Calculated properties

Formula	System	Theory	Remark	Highest phonon wavenumber at q = 0 (without LO–TO splitting) [1/cm]	experimental value
brookite (TiO2)	+1.6% uniaxial strain along [001], other dimensions held	r²SCAN+D3(BJ)-ATM	without LO-TO splitting	845	unstrained TiO2 (rutile, P42/mnm): highest zone-centre phonon = 826 cm⁻¹ (single crystal, B2g mode)